First-principles data

| Compound | Symmetry | System | Method | Remark | Result |
|---|---|---|---|---|---|
| tetragonal HfNi₂Si₂ | I4/mmm, tetragonal | - | r²SCAN + SOC | not checked against measurements | a-axis ρ₀λ figure of merit in the constant-mean-free-path approximation 11.9 ×10⁻¹⁶ Ω m²; (ρ₀λ)_c, constant mean free path 7.24 ×10⁻¹⁶ Ω m²; direction-averaged ρ₀λ product (constant mean free path approximation) 9.80 ×10⁻¹⁶ Ω m² |
| H-terminated Si(001)-(2×1) under −3.0% biaxial strain | - | reaction H* + H* → H2(g) (recombinative desorption; both atoms leave one Si atom) with both atoms from the first of two neighbouring top atoms that aren't dimerised (SiH-H and SiH-H), 2.22 nm² cell | ωB97M-V//r²SCAN+rVV10 with a CCSD(T) cluster correction | not checked against measurements | energy change of reaction, final state = separated products 1.81 eV; E_rxn, adsorbed final state, no desorption 1.75 eV; energy of desorption of the gaseous product 0.06 eV |
| hydroxylated monoclinic ZrO₂(1̄11) with 4.5 bridging OH nm⁻² | - | reaction [C4H11O3P]* + Ru(tmm)(CO)3 → [C4H11O3P]Ru(tmm)(CO)2* + CO (Ru(tmm)(CO)3 = tricarbonyl(trimethylenemethane)ruthenium) at a full inhibitor layer of butylphosphonic acid (bound by BuPO3H2 + OH* → PC4H10O3* + H2O; 4.5 per nm²), 1.33 nm² cell | optB88-vdW//r²SCAN+rVV10 | not checked against measurements; an unconfirmed saddle; the reference layer relaxed to a lower form | transition-state energy relative to the separated reactants 1.29 eV; activation barrier from the adsorbed state 2.08 eV |
| monoclinic Al₇BN₈ | Cm, monoclinic | Al-site Ta, an ordered alloy, on the 4b site with 4 N neighbours at a mean 1.90 Å | r²SCAN with HSE06 band edges | - | zero-phonon energy for hole capture at a centre of charge +1 3.27 eV; E_rel (h⁺ capture at q = +1) 1.30 eV; average phonon energy for hole capture in charge state +1 71 meV; lower bound on the HR factor for hole capture at charge +1 18.3; classical barrier ΔEb for non-radiative hole capture in the +1 charge state 0.75 eV; emission FWHM at 300 K for hole capture in charge state +1 0.76 eV |
| the gas-phase dissociative ionization e⁻ + CHFBr2 → CHFBr⁺ + Br + 2 e⁻ | - | - | B2GP-PLYP-D3(BJ)//ωB97X-D3(BJ) | this method's mean absolute error is over its lab check's limit | reaction threshold energy from thermochemistry at 0 K 10.98 eV |
| Ge-site-doped SiGe (F-43m) with 7.3×10²⁰ Bi atoms per cm³ (3.12% of that sublattice) | - | ordered alloy, periodic array of neutral dopants, at the undoped r2SCAN lattice, no spin-orbit coupling | r2SCAN meta-GGA | not checked against measurements | energy shift of the top of the valence band on doping, with the cores of the host atoms lined up -0.028 eV; Bloch character retained by the valence band edge 99 %; percentage contribution of bismuth to the valence band maximum (VBM) 2.5 %; shift of the conduction band minimum on doping, referenced to the host atomic cores -0.078 eV; spectral weight PKm(k) of the conduction band edge state 92 %; Bi character at the bottom of the conduction band 5.5 % |
| amorphous mixed oxide of indium, gallium and zinc in the atomic proportions 2:1:2 | - | O atom (bonded to 3 In and 1 Zn; 2.86 Å from the defect) at interstitial H (charge -1; as H on metal; nearest metals Zn at 1.8 Å, In at 1.8 Å, Zn at 3.0 Å, Ga at 3.0 Å and In at 3.0 Å) | HSE06 on r²SCAN geometries | such values missed their lab check; a learned potential made the glass; usually not the lowest form at this charge; includes a lasting rearrangement of the glass | C_Q(¹⁷O) 1.05 MHz |
| substrate-free 1L 2H-MoTe₂ with one Si adatom | - | - | dielectric-dependent range-separated hybrid r²SCAN | a charge is only barely stable | equilibrium charge state at midgap 0.00 e; highest accessible stable charge state q 2 e; most negative thermodynamically stable charge -1 e |